First-principles data

gaseous NFBr2⁻, doublet, much stretched, anion of: dibromofluoroamine | ωB97X-D3(BJ) | Hirshfeld charge on the N atom: -0.08 e | Hirshfeld charge on the F atom: -0.09 e | least positive Hirshfeld charge on one Br atom: -0.74 e | most positive Hirshfeld charge on one Br atom: -0.09 e | Hirshfeld spin population on the N atom: 0.68 | Hirshfeld spin population on the F atom: 0.08
bare Ru(0001), C atom (in C8H10ORu; bonded to O and Ru, and to 2 Ru of the surface) of reacted RuCpEt(CO)2 (split into C8H10ORu (on Ru) and CO (on Ru)), coverage 0.99 per nm² | PBEsol ΔSCF on r²SCAN+rVV10 geometries (remark: not checked against measurements; other products may be lower) | core-level C 1s binding-energy shift (relative to C bonded to O and Ru in gaseous RuCpEt(CO)2, after adding the adsorbate-free surface's work function): -1.78 eV
capture of a free electron by vapor-phase Mo(CO)2(PH3) with dissociation to Mo(CO)2⁻ + PH3 | CCSD(T)//ωB97X-D3(BJ) (remark: not checked against measurements; some of this molecule's thresholds have a large triples correction) | thermochemical threshold energy at 0 K: 0.52 eV
amorphous In-Zn oxide (In:Zn = 1:5), Zn atom (bonded to 4 O; 2.84 Å from the defect) at interstitial H (charge -1; as H on metal; nearest metals Zn at 1.6 Å, Zn at 1.7 Å, Zn at 2.7 Å, Zn at 2.8 Å and In at 2.8 Å) | r²SCAN (remark: such values missed their lab check; a learned potential made the glass; usually not the lowest form at this charge) | quadrupole coupling C_Q of ⁶⁷Zn: -10.8 MHz | field-gradient asymmetry η: 0.76
4H-silicon carbide [P6$_3$mc, hexagonal], Bi dopant on a Si site, site 2b, first coordination shell 4 × C, average site–C distance 1.89 Å | r²SCAN | Bader charge of the Bi atom (defect charge +1): 1.38 e
polar orthorhombic Hf$_{0.5}$Zr$_{0.5}$O$_2$ with Si substituting for 6.25% of the cations, (111) film, -1% biaxial strain, Hf$_{15}$Zr$_{15}$Si$_2$O$_{64}$ SQS cell, homogeneous polarization switching via the tetragonal phase | r²SCAN+rVV10 (remark: the tetragonal structure is distorted) | mean travel of the anions relative to the cations: 0.446 Å | effective charge of an anion over its travel: -1.93 e
amorphous Al2O3, reaction Al-O + CH3OH → Al-OCH3 + H-O of one molecule with one Al-O bond, mean over 3 typical bonds | PBE0-D3(BJ) on r²SCAN+rVV10 geometries (remark: the same calculation in r2SCAN+rVV10 missed its lab check on reaction energies; a learned potential made the glass; the search is unsure in glasses with a metal; many such bonds gave no path; at some sites the attacked bond doesn't fully break; at some sites it includes a lasting rearrangement of the glass) | reaction energy (from the free gas and the empty glass, negative if favourable): 3.09 eV
gas-phase dissociative ionization e⁻ + AlHEt → AlH⁺ + C2H5 + 2 e⁻ | CCSD(T)//ωB97X-D3(BJ) (remark: not checked against measurements) | thermochemical threshold energy at 0 K: 9.97 eV
Si(100)-(2×1) with every dimer capped by one OH and one H, the OH groups aligned on one side of the row, surface Si atom (bonded to H and 2 Si, and to C of the adsorbate; 1.4 Å below the adsorbate-free surface's top heavy atom) beside reacted EtCOOH (inserted into a surface Si-Si bond), coverage 0.85 × 10¹⁴ cm⁻² | PBEsol ΔSCF on r²SCAN+rVV10 geometries (remark: other products may be lower) | core-level Si 2p3/2 binding energy (from the vacuum level of the adsorbate-free surface, calibrated to one measured line): 104.11 eV | core-level Si 2p3/2 binding-energy shift (relative to the substrate's own line): 0.40 eV
monoclinic ZrO2(010) between TiN(001) electrodes, N atom (bonded to 6 Ti at 2.09 to 2.15 Å; 4.2 Å into the electrode from the electrode's outer plane) in a stack | r²SCAN (remark: one small model of the interface; the stack has a lower, rebuilt form; the stack's own moments are left out) | Bader charge of N (ground state): -1.83 e
CCHC(CHC)CHC on the (111) surface of nickel | rev-vdW-DF2 (remark: this method missed its lab check) | formation energy (against CH4(g) and H2(g)): 8.57 eV
amorphous phase of SiO$_2$, one He atom, guest in the most stable position of one cell, its centre 3.23 Å from the nearest atom of the empty glass, nearest guest–host pair He–O at 3.23 Å | r²SCAN+rVV10 (remark: not checked against measurements; a learned potential made the glass) | solution energy (from the free gas, negative if bound): -0.04 eV | zero-point correction to the solution energy: 0.01 eV
H-covered Si0.5Ge0.5(001)-2×1, strained to the lattice of Si (−2.0%), reaction H* + H* → H2(g) (recombinative desorption) at the two atoms of one dimer (Si-H and Si-H), 2.36 nm² cell | transition-state theory on r²SCAN+rVV10 (remark: this method missed its lab check on barriers; one random arrangement of the alloy) | log10 of the rate constant of crossing the barrier in s⁻¹ (400 °C): -6.1 | log10 of the rate constant of crossing the barrier in s⁻¹ (600 °C): -1.6 | log10 of the rate constant of crossing the barrier in s⁻¹ (800 °C): 1.3 | log10 of the rate constant of crossing the barrier in s⁻¹ (1000 °C): 3.2
dissociation of adsorbed CH$_2$CHO into adsorbed CH$_2$CO and H on Ir(111) | RPBE//rev-vdW-DF2 (remark: not checked against measurements) | reaction energy (each species adsorbed separately): -0.33 eV
clean Cu(100), ordered monolayer of the thiol C18H38S (R-SH → RS* + ½ H2, R = octadecyl), Γ = 4.51 molecules nm⁻², 2/cell | rev-vdW-DF2 (remark: without the metal adatoms that real thiolates bind) | number of gauche bonds in the tails: 0 per cell | mean number of bonds to the surface: 4 per molecule | mean bond length from the molecule's S to the surface's Cu: 2.35 Å
RhAl [Pm-3m], antisite disorder, long-range order parameter 0.51, where 1 is ordered and 0 random, atoms at rest, averaged over directions | r²SCAN + Kubo-Greenwood on PBEsol geometries (remark: not checked against measurements; the lattice partly rebuilt itself on relaxing; a cell changed shape, which a film might not allow; not fully relaxed) | residual resistivity: 169 μΩ cm
amorphous HfO$_2$ with 6.7 OH/nm², reaction O-H* + MoCl5 → O-MoCl4* + HCl at a full inhibitor layer of butylphosphonic acid (bound by BuPO3H2 + OH* → PC4H10O3* + H2O; 3.3 per nm²), cell footprint 1.19 nm², gas pressure set to 10 Pa | transition-state theory on HSE06-D3(BJ)//r²SCAN+rVV10 (remark: not checked against measurements; a higher saddle may lie on the way; an unconfirmed saddle; one patch of a glass that a learned potential made; with estimated vibrations) | Arrhenius activation energy of the reaction from the adsorbed state (400 °C): 0.61 eV | log10 of the rate constant of the reaction from the adsorbed state in s⁻¹ (400 °C): 7.3 | log10 of the reverse rate constant in s⁻¹ (400 °C): 9.3 | log10 of the reaction probability per collision (400 °C): -5.1
isolated system of one neutral molybdenum atom and one neutral xenon atom, putative electronic ground state | scalar-relativistic r²SCAN | highest occupied orbital energy (2.4 Å apart): -3.26 eV | highest occupied orbital energy (2.6 Å apart): -3.51 eV | highest occupied orbital energy (2.8 Å apart): -3.77 eV | highest occupied orbital energy (3 Å apart): -4.01 eV | highest occupied orbital energy (3.25 Å apart): -4.27 eV | highest occupied orbital energy (3.5 Å apart): -4.48 eV
reaction Al(N(CH3)2)3* + ScCp2Cl* → Al(N(CH3)2)3Cl* + ScCp2* on Al/Sc-terminated Al3Sc(111) | RPBE//rev-vdW-DF2 | activation barrier from the separately adsorbed reactants: 1.95 eV
a parallel bilayer of HfSe2 in AbC BcA stacking, sites lettered from the bottom, anions in capitals | LDA (remark: not checked against measurements; rough, as the gap is nearly or fully closed) | energy relative to AbC AbC stacking: 46.61 meV per unit cell | interlayer spacing between the facing atomic planes: 3.081 Å | interlayer shear mode of rigid layers: 6.9 cm-1 | interlayer breathing mode of rigid layers: 27.0 cm-1
the reaction H2O* + O* → 2 OH* on Al/Ni-terminated NiAl(110) | rev-vdW-DF2 | O-H distance in the transition state (breaking bond): 1.24 Å | H-O distance in the transition state (forming bond): 1.26 Å | magnitude of the transition state's imaginary frequency (rigid slab): 1043 cm-1 | net Bader charge on the adsorbate in the transition state: -1.64 e | zero-point correction to the forward barrier: -0.13 eV
aqueous cleavage of the Si-C bond of Si(OH)3-CH2SiH3 (a cluster model of SiC or SiCO) by water (helped by NH3), extra explicit waters: 3, etchant: 1 M, mechanism: associative | ωB97M-V/C-PCM//B3LYP-D4 (remark: this method missed its lab check; the change with temperature is unreliable) | log10 of the Eyring rate per bond in s⁻¹ (80 °C, 1 mol/L of etchant): -8.8
C [Fd-3m], O on C's site, charge +1, 1 unpaired electron, no free-carrier scattering, 1e20 defects/cm³ | r²SCAN + T-matrix and Boltzmann transport (remark: this method missed its lab check on dopants that give free carriers; leaves out scattering by the defect's spin or reorientation) | reduction of the lattice thermal conductivity at 300 K: 63 % | added thermal resistivity at 300 K: 0.74 m K/kW
gaseous GeOI2, name: diiodooxogermanium | ωB97M-V without VV10//ωB97X-D3(BJ) | dipole moment: 3.75 D